r²SCAN + SOC gives TaScS4 (C2/m, #12) a valence-band split-off energy of 0.13 eV, a spin splitting ΔEVB of 0.00 meV, an α (VB spin splitting) of 0.00 eV Å, a conduction-band spin splitting of 0.00 meV and a conduction-band spin-splitting constant α of 0.00 eV Å. r²SCAN + SOC predicts that TaK2FrTe4 (I-42m, #121) has a valence-band split-off energy of 0.42 eV, a spin splitting ΔEVB of 6 meV, an α (VB spin splitting) of 0.17 eV Å, a conduction-band spin splitting of 2 meV and a conduction-band spin-splitting constant α of 0.10 eV Å.